Calculated properties

Q: What does HSE06 give for AlAg4Au in Cmmm (remark: doubtful: it includes the strain energy of another functional's geometry)?
A: The formation energy is -0.10 eV per atom.